rev-vdW-DF2 gives L12 Pt3Sn in Pm-3m (+2% biaxial strain in the (001) plane, other dimensions held) a density of states within about 0.2 eV of the Fermi level of 0.335 states/eV per atom, a mean Fermi velocity of 2.854 10⁵ m/s, an energy relative to the unstrained cell of 16.92 meV/atom and a mean in-plane stress, positive in tension of 7.594 GPa.
optB86b-vdW gives BaGa2Ni2 in C2/m a density of states within about 0.2 eV of the Fermi level of 0.727 states/eV per atom.
GGA-PBEsol gives CGeMo2 in R3m (on the lattice of V2CGe) a density of states within about 0.2 eV of the Fermi level of 0.522 states/eV per atom, a mean Fermi velocity of 5.098 10⁵ m/s, a Drude plasma energy (mean over directions) of 6.110 eV, a Drude plasma energy (in the basal plane) of 6.351 eV, a Drude plasma energy (along c) of 5.597 eV and a resistivity times mean free path, ρλ (mean over directions) of 7.946 10⁻¹⁶ Ω m².
r²SCAN predicts that AgCuLa2Si2 in P-6m2 has a density of states within about 0.2 eV of the Fermi level of 0.379 states/eV per atom, a Drude plasma energy (mean over directions) of 2.096 eV, a Drude plasma energy (in the basal plane) of 2.500 eV, a resistivity times mean free path, ρλ (mean over directions) of 49.23 10⁻¹⁶ Ω m² and a resistivity times mean free path, ρλ (in the basal plane) of 35.99 10⁻¹⁶ Ω m².